First-principles data

PBE+D3 gives BaCuO₂ (space group Cmcm) a highest magnetic moment on any atom of 0.50 μ_B, a μ0M of 0.00 T and a min(E_non-FM) − EFM of -11 meV per magnetic atom.